Formula; Space group; System; Theory; Result
ZnMg3S3Te; R3m; on the lattice of Cd3ZnS3Te; HSE06; "average distance from each atom to its closest neighbor 2.517 Å; avg. NN distance at the Mg site (4 neighbors) 2.597 Å"
InAlSe3; R3c; on the lattice of InAlS3; r2SCAN; "average distance from each atom to its closest neighbor 2.428 Å; avg. NN distance at the Se site (4 neighbors) 2.538 Å"
AlCuPt2; P4/mbm; on the lattice of Pt2PdAl; r2SCAN; "average distance from each atom to its closest neighbor 2.682 Å; avg. NN distance at the Cu site (12 neighbors) 2.759 Å"
Zr6Si2Al; P-62m; on the lattice of Zr6Ga2Al; r2SCAN; "average distance from each atom to its closest neighbor 2.847 Å; avg. NN distance at the Si site (9 neighbors) 2.925 Å"